Simulation summary

InCd2LiSe4 (#121), +3% biaxial strain in the (001) plane, other dimensions held / GGA-PBEsol / harmonic mean of the directional hole effective masses: 0.316 m0 / strain energy: 11.82 meV atom⁻¹ / mean in-plane normal stress in the tension-positive convention: 2.235 GPa
V3Ti3C4 (#156) / optPBE-vdW / magnetic moment per atom: 0.08 μB per atom